Computed values

(010) GeSe₂ surface (space group Fdd2), film thickness 9.8 Å by TPSS (remark: doubtful: it includes the strain energy of another functional's geometry) → surface energy σ 0.2 J/m^2
(0001) Pd₃Zn surface (space group P6₃/mmc), film thickness 4.5 Å by DFT (PBE) → surface energy σ 1.2 J/m^2
(100) ordered Hf₀.₈Ti₀.₂C surface (space group C2/m), film thickness 13.9 Å by DFT (PBE) (remark: doubtful: it includes the strain energy of another functional's geometry) → surface energy σ 4.1 J/m^2
(110) B2 TiCo surface, film thickness 8.4 Å by SevenNet-l3i5 (machine-learned potential) → surface energy σ 1.4 J/m^2
W2Mo (space group Fmmm), (010) surface, 11.3 Å film by EAM (force field) → surface energy σ 2.4 J/m^2
(112̄0) ordered InP₀.₅As₀.₅ surface (space group R3m), film thickness 6.4 Å by DFT (PBE) → surface energy σ 0.5 J/m^2
(100) rutile HfO₂ surface (space group P4₂/mnm), film thickness 7.3 Å by DFT (PBE) → surface energy σ 1.3 J/m^2
(010) CoWP surface (space group Pnma), film thickness 3.7 Å by DFT (PBEsol) → surface energy σ 2.7 J/m^2
BaAl4 (space group I4/mmm), (100) surface, 6.9 Å film by DFT (PBE) → surface energy σ 0.8 J/m^2
(010) Nb₂O₅ surface (space group Pmmn), film thickness 12.9 Å by DFT (PBEsol) → surface energy σ 0.7 J/m^2
thortveitite-type Mg2As2O7 (space group C2/m), (110) surface, 10.2 Å film by r2SCAN meta-GGA (remark: doubtful: the cells may differ in a second way, such as a distortion that only some of them made, so their differences needn't come from the stated change) → surface energy σ 0.6 J/m^2
(110) ordered Zr₀.₂Ti₀.₈N surface (space group I4/mmm), film thickness 6.4 Å by DFT-LDA → surface energy σ 1.6 J/m^2
cerussite (PbCO₃) (space group Pnma), (010) surface plane, film thickness 5.2 Å by MACE-MPA-0 (machine-learned potential) → surface energy σ 0.3 J/m^2
L12 Ni3Fe (space group Pm-3m), (111) surface, 4.1 Å film by EAM (force field) → surface energy σ 1.7 J/m^2
In4As3Sb (space group P3m1), (11-20) surface, 11.1 Å film by r2SCAN meta-GGA (remark: doubtful: it includes the strain energy of another functional's geometry) → surface energy σ 0.4 J/m^2
(100) CeIr₂Si₂ surface (space group I4/mmm), film thickness 4.1 Å by DFT (PBEsol) → surface energy σ 2.2 J/m^2
(112̄0) Li₂NbBiO₆ surface (space group R3̄), film thickness 5.2 Å by DFT (PBEsol) → surface energy σ 0.9 J/m^2
(112̄0) InN surface, film thickness 7.0 Å by PET-OMat-S (machine-learned potential) → surface energy σ 1.3 J/m^2
MgZnO2 (space group R3m), (11-20) surface, 6.5 Å film by DFT (PBEsol) → surface energy σ 1.2 J/m^2
SnSi2CGe2 (space group Imm2), (100) surface, 5.4 Å film by optB88-vdW (remark: doubtful: it includes the strain energy of another functional's geometry) → surface energy σ 0.8 J/m^2
nickeline (NiAs), (112̄0) surface plane, film thickness 7.3 Å by DFT (PBEsol) (remark: doubtful: it includes the strain energy of another functional's geometry) → surface energy σ 1.1 J/m^2
(100) HfTiCSi surface (space group Pmn2₁), film thickness 9.1 Å by r2SCAN meta-GGA (remark: doubtful: it includes the strain energy of another functional's geometry) → surface energy σ 2.1 J/m^2
(112̄0) Cd₃SeTe₂ surface (space group P3m1), film thickness 6.9 Å by revPBE+D3 (remark: doubtful: it includes the strain energy of another functional's geometry) → surface energy σ 0.4 J/m^2
(010) ordered Sn₀.₅Ge₀.₅O₂ surface (space group Cmmm), film thickness 6.6 Å by MACE-MPA-0 (machine-learned potential) → surface energy σ 0.9 J/m^2